First-principles data

DFT (r2SCAN) predicts that the Nb_Ti defect in tetragonal TiCuSn4 (P4/mcc) (1 out of 4) has an a-axis lattice constant of 6.843 Å, a unit-cell parameter c of 5.421 Å, a mean dopant–neighbour distance over the 10 closest atoms of 2.881 Å and a volume change per atom of 0.388 %.

optB86b-vdW gives cubic VMnRuCo (F-43m) a density of electronic states g(E) within roughly 0.2 eV on either side of the Fermi level of 0.642 states/eV per atom, an average Fermi velocity of 2.550 10⁵ m/s, a spin polarization ratio near the Fermi energy of 43.26 % and a max. atomic spin moment m_s of 3.149 μB.

AM05 gives the Va_Si^× defect in tetragonal SrRh2SiGe (I4mm) (relative to the pure elements, supercell of 25 atoms) (remark: doubtful: it includes the strain energy of another functional's geometry) a defect formation enthalpy ΔH_f of 3.56 eV.

MACE-MPA-0 (machine-learned potential) gives the Va_Cd^× defect in beta-UCdO4 (relative to the pure elements, supercell of 24 atoms) a defect formation enthalpy ΔH_f of 4.72 eV.

AM05 gives tetragonal Ta2Co2Al (P4/mbm) a density of electronic states g(E) within roughly 0.2 eV on either side of the Fermi level of 0.617 states/eV per atom.

hybrid DFT (HSE06) predicts that a (11-20)-oriented surface of hexagonal LaAu2In (P6_3/mmc) (film thickness 12.0 Å) has a computed E_gap of 0.00 eV.

optB88-vdW predicts that the Sn_Sb defect (site 3 of 4) in rhombohedral HgGa4Sb4Te (R3m) (1 out of 16) (remark: doubtful: it includes the strain energy of another functional's geometry) has a substitution energy of 0.58 eV.

DFT (r2SCAN) gives a (110)-oriented surface of orthorhombic HfTi2AlN (Cmcm) (film thickness 8.9 Å) a ⟨d_NN⟩ of 2.196 Å, a geometric slab thickness excluding atomic radii of 7.655 Å and a shortest nearest-neighbor distance of 1.922 Å.